DFT results

Crystal; Case; Functional; Highest occupied level of the slab (before the step, relative to vacuum) [eV]; Lowest unoccupied level of the slab (before the step, relative to vacuum) [eV]; Highest occupied level of the slab (after the step, with any gaseous product gone, relative to vacuum) [eV]; Lowest unoccupied level of the slab (after the step, with any gaseous product gone, relative to vacuum) [eV]
α-cristobalite SiO2(101) surface with 4.9 single silanols/nm²; "etch step (*O)ZrF3 + HF(g) → *OH + ZrF4(g) (HF breaking the last Zr-O back bond; once the site has reacted with 2 HF; Zr in place of the reacting Si atom; the site also has a dative bond to *OH), in-plane cell area of 1.63 nm²"; r2SCAN+rVV10; -8.51; -2.16; -7.86; -1.39